First-principles data

Ag2In3 (P-3m1); DFT (PBE); a: 4.798 Å; unit-cell parameter c: 6.022 Å; crystal density: 7.747 g/cm³; mean nearest-neighbour (NN) spacing: 2.922 Å; minimum nearest-neighbour distance: 2.917 Å
Co3PdSi4 (R3); DFT (r2SCAN); a: 6.325 Å; unit-cell parameter c: 7.886 Å; crystal density: 7.212 g/cm³; mean nearest-neighbour (NN) spacing: 2.329 Å; mean separation ⟨d⟩ between palladium and its 13 closest neighbors: 2.600 Å
ordered W0.5Mo0.5Se0.5Te1.5 (P3m1), Sb dopant on a Se site (Sb_Se), 1/4 substitution; rev-vdW-DF2; a: 3.501 Å; unit-cell parameter c: 13.67 Å; average distance from the impurity site to the 3 nearest atoms: 2.739 Å; ΔV/V (per-atom volumes): 0.418 %
InGa5As6 (P1); DFT (r2SCAN); a: 4.048 Å; b-axis lattice constant: 6.675 Å; unit-cell parameter c: 10.72 Å
Mg2ZnSi2GeP6 (Cm), S dopant on a P site (S_P) (next to 1 Ge, 2 Mg and 1 Zn), doped with 16.7% sulfur; DFT (PBEsol); a: 6.663 Å; b-axis lattice constant: 11.70 Å; unit-cell parameter c: 6.400 Å; average distance from the impurity site to the 4 nearest atoms: 2.380 Å; ΔV/V (per-atom volumes): 0.128 %
Ge5C3 (P-43m), N dopant on a C site (N_C), doped with 16.7% nitrogen; DFT (PBEsol); a: 4.869 Å; average distance from the impurity site to the 4 nearest atoms: 2.085 Å; ΔV/V (per-atom volumes): 0.009 %
ordered AlP0.5As0.5 (R3m), Mg dopant on an Al site (Mg_Al) (next to 1 As and 3 P), 1/14 substitution; DFT (r2SCAN); a: 3.946 Å; unit-cell parameter c: 19.48 Å; average distance from the impurity site to the 4 nearest atoms: 2.530 Å; ΔV/V (per-atom volumes): 1.199 %
Mg3STe2 (P3m1); DFT (PBEsol); a: 4.354 Å; unit-cell parameter c: 10.76 Å
ZrNiAl (P-62m), Ga dopant on an Al site (Ga_Al), doped with 11.1% gallium; DFT (PBE); a: 6.909 Å; unit-cell parameter c: 3.498 Å; average distance from the impurity site to the 12 nearest atoms: 2.849 Å; ΔV/V (per-atom volumes): -0.144 %
LiI (Fm-3m); DFT (PBE); a: 6.020 Å; crystal density: 4.075 g/cm³; mean nearest-neighbour (NN) spacing: 3.010 Å; minimum nearest-neighbour distance: 3.010 Å [expt.: a = 6 Å (rock salt, X-ray diffraction), density 4.08 g/cm³ (298 K, Eu-activated)]
yttrium monoselenide (YSe) (I4/mmm), P dopant on a Se site (P_Se), doped at 1 in 16, biaxially strained by -2.4% in the (001) plane; DFT (PBEsol); a: 3.928 Å; unit-cell parameter c: 5.718 Å; average distance from the impurity site to the 6 nearest atoms: 2.700 Å; ΔV/V (per-atom volumes): -0.008 %
RuIr3O8 (Cmmm); DFT (PBEsol); a: 6.333 Å; b-axis lattice constant: 6.335 Å; unit-cell parameter c: 6.298 Å; crystal density: 10.59 g/cm³; mean nearest-neighbour (NN) spacing: 1.953 Å; minimum nearest-neighbour distance: 1.939 Å
FePtNi6 (Fm-3m), Co substituting for Pt, 1 in 4; DFT (PBEsol); a: 7.061 Å; average distance from the impurity site to the 12 nearest atoms: 2.448 Å; ΔV/V (per-atom volumes): -1.532 %
In (Fm-3m); DFT (PBEsol); a: 4.669 Å
8H-carborundum (P6_3mc); DFT (PBEsol); a: 3.081 Å; unit-cell parameter c: 20.15 Å [expt.: a = 3.079, c = 20.147 Å (8H)]
rock-salt NaBr (Fm-3m); DFT (PBEsol); a: 5.931 Å [expt.: a = 5.96 Å (cubic, single crystal)]